First-principles data

aminated monoclinic HfO2(001), with 3.8 bridging NH2 and 3.8 bridging OH per nm², then modified (NH2 replaced by Cl: 0.9 per nm²), recoil ejection of HfCl from the surface, kick along the outward normal to the group HfCl as a whole, which has 5 Hf-O bonds to the surface and whose Hf lies 2.54 Å below the highest atom, 1.06 nm² cell at 0 K, one trajectory after a recoil of 17.14 eV, the departing fragment being the kicked atoms with any ligands that hung on them, less any that have broken away / r2SCAN molecular dynamics (remark: may be off, as the trajectory didn't conserve energy well) / sum of the atomic-sphere magnetic moments of the departing fragment at 13.3 fs: 0.00 Bohr magnetons / sum of the atomic-sphere magnetic moments of the departing fragment at 26.8 fs: 0.00 Bohr magnetons / sum of the atomic-sphere magnetic moments of the departing fragment at 43.3 fs: 0.00 Bohr magnetons / sum of the atomic-sphere magnetic moments of the departing fragment at 58.3 fs: 0.00 Bohr magnetons / sum of the atomic-sphere magnetic moments of the departing fragment at 77.8 fs: 0.00 Bohr magnetons / sum of the atomic-sphere magnetic moments of the departing fragment at 97.3 fs: 0.00 Bohr magnetons